We ran vdW-DF-cx on a (111) slab of GaTi3 (~9 Å thick, outermost Ga replaced by Au) and found that its density of states within about 0.2 eV of the Fermi level is 1.234 states/eV per atom, its spin polarisation near the Fermi level is -0.35 % and its largest spin moment on one atom is 0.385 μB. When Os_Ir in IrMoO6 [P4/mnc] (1 out of 4) is calculated with DFT-HSE06 (remark: doubtful: the cell isn't fully relaxed), the density of states within about 0.4 eV of the Fermi level is 0.227 states/eV per atom. When Ca3Cu7Mg2 [R-3m] is calculated with MACE-MPA-0 (machine-learned potential), the bulk modulus is 56 GPa. We ran DFT-r2SCAN on La6NbO12 [R-3] and found that its lattice constant a is 10.33 Å, its lattice constant c is 9.920 Å, its density is 6.076 g/cm³, its mean distance to the nearest neighbour is 2.224 Å and its shortest distance between two atoms is 2.023 Å. When the (100) surface of LaZnNiGe2 [I-4m2] (4.1 Å film) is calculated with DFT-r2SCAN, the mean distance to the nearest neighbour is 2.525 Å, the distance between the film's outermost nuclei is 2.951 Å and the shortest distance between two atoms is 2.366 Å. When Ag_i[0] in AgCa2O6Te [P1] (calculated in a cell of 30 atoms) is calculated with DFT-r2SCAN, the density of states within about 0.4 eV of the Fermi level is 0.217 states/eV per atom. When YScGa [P4/nmm] is calculated with DFT-PBEsol, the density of states within about 0.2 eV of the Fermi level is 1.586 states/eV per atom, the shear modulus (Hill average) is 21.60 GPa, the Young's modulus (Hill average) is 58.40 GPa, the elastic constant C11 is 77.52 GPa, the elastic constant C12 is 68.61 GPa and the elastic constant C13 is 50.10 GPa. We ran r²SCAN-L on Hf substituting for Ti in Mg2TiO4 [P4122] (1 in 4) and found that its theoretical widest gap near the Fermi level is 3.649 eV and its theoretical gap between filled and empty levels is 3.649 eV. We ran DFT-r2SCAN on BaPPd(11-20) [P-6m2] (slab thickness = 6.2 Å) and found that its mean distance to the nearest neighbour is 2.647 Å, its distance between the film's outermost nuclei is 4.470 Å and its shortest distance between two atoms is 2.317 Å. We ran DFT-r2SCAN on Cu_i[0] in BaCoCuF6 [C2] (calculated in a cell of 27 atoms) and found that its net spin moment of the cell is 11 μB and its largest spin moment on one atom is 2.690 μB. We ran r²SCAN+rVV10 on the (001) surface of RuNi5 [Pmmn] (10.0 Å film) and found that its work function is 4.30 eV. When the (110) surface of TaFe [Pm-3m] (10.7 Å film) is calculated with DFT-HSE06, the density of states within about 0.2 eV of the Fermi level is 0.566 states/eV per atom, the spin polarisation near the Fermi level is 9.17 % and the largest spin moment on one atom is 2.327 μB. When O substituting for F (10-fold site) in K2ThF6 [P-62m] (5.56% O) is calculated with DFT-r2SCAN, the net spin moment of the cell is 1 μB and the largest spin moment on one atom is 0.899 μB. We ran DFT-PBEsol on Fe3Sb2Ti2(11-20) [R3m] (slab thickness = 10.4 Å) and found that its ionization energy is 4.18 eV. When Ga2Ni8Sb [C2/m] is calculated with DFT-PBEsol, the density of states within about 0.4 eV of the Fermi level is 0.916 states/eV per atom, the shear modulus (Hill average) is 62.82 GPa, the Young's modulus (Hill average) is 170.0 GPa, the Poisson's ratio (Hill average) is 0.353, the longitudinal speed of sound in a polycrystal is 5.407 km/s and the transverse speed of sound in a polycrystal is 2.576 km/s. When Co3Ni2Pt3 [Immm] is calculated with DFT-PBEsol, the formation energy is -0.05 eV/atom. We ran r²SCAN+D3(BJ)+SOC on Zn substituting for Ga (5-fold site) in Fr2Ga3 [Fmmm] (1 in 18) (remark: doubtful: it includes the strain energy of another functional's geometry) and found that its substitution energy is 0.40 eV. When Au2BiInSn(001) [C2/m] (slab thickness = 8.1 Å) is calculated with DFT-HSE06 (remark: doubtful: it includes the strain energy of another functional's geometry), the surface energy is 0.35 J/m2. We ran optB88-vdW on V_Ir[0] in IrPdPt6 [P4/mmm] (calculated in a cell of 32 atoms) and found that its density of states within about 0.4 eV of the Fermi level is 1.450 states/eV per atom. We ran PBEsol+SOC on F6RhSr(11-20) [R-3m] (slab thickness = 3.6 Å) and found that its ionization energy is 7.07 eV. When P substituting for S in Pd2InS3 [P-3m1] (1 in 18) is calculated with r²SCAN+SOC (remark: doubtful: it includes the strain energy of another functional's geometry), the substitution energy is 0.31 eV. We ran DFT-PBEsol on Ge3Se2Te [P2_1/m] and found that its shortest distance between two atoms is 2.671 Å. When a neutral Ca vacancy in CaLa2O4 [Fd-3m] (28-atom cell) is calculated with DFT-r2SCAN, the theoretical widest gap near the Fermi level is 4.163 eV and the theoretical gap between filled and empty levels is 0.000 eV. When Nb_Mo (site 1 of 3) in Mo7W [R-3m] (1 out of 28) is calculated with DFT-r2SCAN, the lattice constant a is 8.929 Å, the lattice constant c is 10.94 Å, the mean distance from the doped site to its 8 nearest neighbours is 2.752 Å and the change in volume per atom is 0.370 %.